Simulation summary

1. VTaC (P3m1), neutral vanadium antisite on the Ta site, pure-element reservoirs, 27-atom supercell: MACE-MPA-0 (machine-learned potential) ΔE<sub>f</sub> 0.6 eV
2. CoMg<sub>4</sub>O<sub>5</sub> (R-3m): PBEsol formation energy per atom -2.4 eV per atom
3. InScSi<sub>2</sub>O<sub>7</sub> (C2): PBE calculated maximum gap around the Fermi energy 3.719 eV, calculated HOMO-LUMO energy gap ΔE<sub>HL</sub> 3.719 eV
4. Mg<sub>4</sub>P<sub>2</sub>Se (P4/mmm), Ag on the Mg site (next to 2 P and 2 Se), 1 in every 16 substituted: PET-MAD-S 1.6 (machine-learned potential) ΔE<sub>sub</sub> 1.4 eV
5. Ti<sub>2</sub>ZrN<sub>3</sub> (Immm), (001) face, thickness t = 9.3 Å: LDA work function φ 3.8 eV
6. Cr<sub>8</sub>CN<sub>3</sub> (C222): SCAN (remark: doubtful: the average over energy may be far from the value at the Fermi level itself, and can even change the other way) electronic density of states near the Fermi level (within about 0.4 eV) 0.845 states/eV per atom
7. NiRu3Si8 (Pm-3m): PBE volumetric mass density 5.511 g/cm^3, mean NN distance 2.361 Å, cell length a 5.612 Å, average distance from Ni to its 8 nearest neighbors 2.325 Å, average distance from Ru to its 8 nearest neighbors 2.467 Å
8. dhcp aluminum, (0001) face, thickness t = 7.1 Å: LDA electronic density of states near the Fermi level (within about 0.2 eV) 0.399 states/eV per atom
9. GeHfO<sub>4</sub> (P2<sub>1</sub>/m), (010) face, thickness t = 3.9 Å: HSE06@PBE electron affinity χ 2.7 eV
10. Bi, (11-20) film, about 12 Å thick, with Sn for the outermost Bi: PBE work function φ 4.0 eV
11. dicalcium germanide (I4/mmm), Na on the Ca site, +1.5% biaxial strain in the (001) plane, 1/16 doping: PBE (remark: doubtful) calculated maximum gap around the Fermi energy 0.494 eV
12. CoNi3HfZrSi4 (P2): PBEsol electronic density of states near the Fermi level (within about 0.4 eV) 0.582 states/eV per atom, spin polarization ratio near the Fermi energy -0.98 %, largest atomic spin magnetic moment 0.508 Bohr magnetons, Co<sub>4</sub>HfZrSi<sub>4</sub>–Ni<sub>4</sub>HfZrSi<sub>4</sub> mixing energy (Cmmm endmembers as reference) 10.32 meV atom⁻¹